We ran HSE12s+SOC on Ga5PAs3Sb in Imm2 and found that its effective mass of electrons is 0.08 m_0. We ran r²SCAN on Bi2Lu2Cs2S in I4/mmm (uniaxial strain ε = +0.8% along [100]) and found that its DOS within ~0.2 eV of E_F is 0.242 states/eV per atom, its E(ε) − E(0) is 0.485 meV/atom and its σ_uniaxial (tensile > 0) is 0.644 GPa.